Calculated properties

Task: estimate the DFT (r2SCAN) result for Rh8Zn (space group I4/mmm).
Answer: per-atom electron population of the occupied Rh(4d) states 8.2, normalized first moment of the occupied Rh 4d projected density of states about EF -2.96 eV, per-atom electron population of the occupied Zn(3d) states 10 and normalized first moment of the occupied Zn 3d projected density of states about EF -7.16 eV

Q: What does DFT (r2SCAN) give for V5Fe6Al (space group Immm)?
A: The N_3d(EF) of V in states/(eV·V atom) is 0.65, the N_3d(EF) of Fe in states/(eV·Fe atom) is 1.06 and the N_3p(EF) of Al in states/(eV·Al atom) is 0.22.

Q: What does hybrid DFT (HSE06) give for Ba5Er8Zn4O21 (space group I4/m) (remark: 4f levels left out)?
A: The calculated band-gap energy is 4.9 eV.

Experimentally, ZnSiAs2 (chalcopyrite, I-42d) has a band gap of 1.7 eV (300 K, direct).
Q: What does hybrid DFT (HSE06) give for zinc silicon arsenide (ZnSiAs2) (space group R3m)?
A: The calculated band-gap energy is 0.0 eV.

Task: estimate the r²SCAN + spin-orbit coupling result for Zr2Co3Pt (space group R-3m).
Answer: magnetic anisotropy constant K 2.32 MJ/m³, magneto-crystalline anisotropy energy E_MCA 0.44 meV per magnetic atom, magnetic anisotropy field HK 13 T, magnetic hardness parameter κ 3.77, BH_max limit 41 kJ/m³ and total spin magnetisation (μ₀M_spin) 0.45 T

Task: estimate the DFT (r2SCAN) result for ordered SrMg2Sn1.5Ge0.5 (space group P-4m2).
Answer: CIE L* 73, a* (CIELAB colour) -2, b* (CIELAB color) -9 and CIELAB chroma C* 10

Task: estimate the r²SCAN+rVV10 result for VTe (space group P4/nmm).
Answer: magnetic moment 0.0 Bohr magnetons per atom

Task: estimate the DFT (r2SCAN) result for PdAl3 (space group Pnma).
Answer: distance between the nearest palladium and aluminum atoms 2.53 Å

Q: What does DFT (r2SCAN) give for Sc2Co2Sn (space group Immm)?
A: The mean imaginary part of the interband dielectric function from 800 to 2500 nm is 32.

Task: estimate the DFT (r2SCAN) result for Cu3HfSe4 (space group P-43m).
Answer: Bader partial charge averaged over Cu sites 0.35 e, Bader partial charge averaged over Hf sites 1.84 e and Bader partial charge averaged over Se sites -0.72 e

Task: estimate the DFT (r2SCAN) result for CaPdTe (space group P6_3mc).
Answer: electric field gradient (EFG) Vzz at calcium nuclei 0.24 ×10²¹ V/m², Ca-site field-gradient asymmetry parameter 0.00, Ca quadrupolar coupling magnitude 0.235 MHz, highest Ca NQR frequency 0.050 MHz, electric field gradient (EFG) Vzz at palladium nuclei 12.2 ×10²¹ V/m² and Pd-site field-gradient asymmetry parameter 0.00

Task: estimate the DFT (r2SCAN) result for V3WFe2 (space group Cmmm).
Answer: C11 281 GPa, C12 110 GPa, C13 87.5 GPa, C22 282 GPa, C23 88.3 GPa and C33 310 GPa

Task: estimate the r²SCAN+rVV10 shifted to the HSE06 gap result for CsSbO3 (space group R-3).
Answer: no(589 nm) 1.82 and refractive index along the c axis at 589 nm 1.80

Q: What does DFT (r2SCAN) give for Na2LiMnH6 (space group Fm-3m)?
A: The per-atom electron population of the occupied Mn(3d) states is 5.8, the occupied Mn 3d band center relative to the valence band maximum is -2.70 eV, the per-atom electron population of the occupied H(1s) states is 1.4 and the occupied H 1s band center relative to the valence band maximum is -4.26 eV.

Task: estimate the DFT (r2SCAN) result for Ca3LaRh (space group C2/m).
Answer: CIE L* 75, a* (CIELAB colour) 5, b* (CIELAB color) 9 and CIELAB chroma C* 10

Task: estimate the DFT (r2SCAN) result for Ba4Zn4N (space group I4/mmm).
Answer: real part of the relative permittivity at 633 nm -0.68 and dielectric loss factor ε″ at 633 nm wavelength 5.6